DFT results

BiCrO3 in R3c | r²SCAN | bulk modulus: 139 GPa
MnAuS2 in No. 187 | r²SCAN | bulk modulus: 71 GPa
MnAuSe2 in No. 194 | r²SCAN | bulk modulus: 58 GPa
KCa4Hg2TlC16 in No. 164 | r2SCAN+rVV10 | bulk modulus: 87 GPa
MgCo10Zn4Si5 in P4/m | r²SCAN | bulk modulus: 184 GPa
Zr2Si2SeS in No. 99 | r²SCAN | bulk modulus: 111 GPa
Ga9Ge2BiAs6 in No. 44 | r²SCAN | bulk modulus: 64 GPa
Zr4TaGe3 in No. 140 | r²SCAN | bulk modulus: 143 GPa
In2AsO4I in No. 2 | r2SCAN+rVV10 | bulk modulus: 33 GPa
CsSr3Ni8Ge2As6 in No. 123 | r²SCAN | bulk modulus: 59 GPa
Cs2Ba3Mo3Re2O20 in No. 9 | r²SCAN | bulk modulus: 33 GPa
calcium hafnium oxide in No. 204 | r²SCAN | bulk modulus: 177 GPa